DFT results

| Compound | Case | Theory | Remark | Solution energy (taking up bixbyite In2O3 and giving off monoclinic HfO2) [eV per In] |
|---|---|---|---|---|
| unsupported (001) nanosheet comprising 6 cationic layers of orthorhombic Pca21-HfO2 | polar axis c, 1×2 cell, with 2 × (OH⁻ added on the positive face and H⁺ added on the negative face), doped with 2 In for Hf and 1 O vacancy per 52 Å² cell, dopants in the outermost cation layer at the polarization's positive face | LDA on r²SCAN+rVV10 geometries | not checked against measurements; includes a lasting rearrangement of the host | -0.032 |